Calculated properties

With PBEsol on HSE06 geometries, we obtain for Os on Al's site in α-Al2O3 [R-3c] (charge +2, spin 3/2, about C3 symmetry, nucleus: Al with 6 O at 1.82 to 2.03 Å, 3.6 Å from the atom with the most spin, mean of 3 alike) a ²⁷Al quadrupolar coupling constant of 3.65 MHz and a local spin population from Voronoi analysis of 0.006 electrons.

Calculations on a vanadium atom occupying an aluminum lattice site in AlN (aluminum nitride) (charge -1, spin 3/2, about C1 symmetry, nucleus: Al with 4 N at 1.84 to 1.90 Å, 3.13 Å from the atom with the most spin) with HSE06 yield a ²⁷Al quadrupolar coupling constant of -3.99 MHz, an asymmetry parameter η of 0.66, a local spin population from Voronoi analysis of 0.008 electrons, a s-orbital spin population in the atom's PAW sphere of 0.002 electrons, a l = 1 component of the spin population in the atom's PAW sphere of 0.002 electrons and a d contribution to the site's PAW-sphere spin magnetisation of 0.001 electrons.